| compound | symmetry | expt. | theory | result |
|---|---|---|---|---|
| AlMoPO7 | P21/c, monoclinic | - | r2SCAN+rVV10 | density 3.68 g cm⁻³; cohesive energy per atom 5.76 eV/atom |
| Tl2InTaS5 | Pnma, orthorhombic | - | r2SCAN | density 6.21 g cm⁻³; ΔE vs. competing phases 89 meV atom⁻¹; cohesive energy per atom 4.01 eV/atom |
| In13P11S3 | P3, trigonal | - | r2SCAN | density 4.52 g cm⁻³; ΔE vs. competing phases 22 meV atom⁻¹; cohesive energy per atom 3.29 eV/atom |
| Si3S7 | P-1 | - | r2SCAN+rVV10 | density 2.09 g cm⁻³; ΔE vs. competing phases 17 meV atom⁻¹; cohesive energy per atom 4.26 eV/atom |
| BaCu4O5 | C2/m, monoclinic | - | r2SCAN | density 5.82 g cm⁻³; ΔE vs. competing phases 84 meV atom⁻¹; cohesive energy per atom 4.31 eV/atom |
| Y2Se3 (yttrium sesquiselenide) | Immm, orthorhombic | Y2Se3 (Fddd): density = 5.13 g/cm³ | r2SCAN+rVV10 | density 4.77 g cm⁻³; cohesive energy per atom 5.54 eV/atom |
| Zr2SBr2 | R-3m, rhombohedral | - | r2SCAN+D4 | density 5.59 g cm⁻³; ΔE vs. competing phases 105 meV atom⁻¹; electronic density of states at the Fermi level N(E_F) 0.07 per eV per atom |
| CdBr2Cl3 | P-1, triclinic | - | r2SCAN+rVV10 | density 3.81 g cm⁻³; ΔE vs. competing phases 57 meV atom⁻¹; cohesive energy per atom 2.08 eV/atom |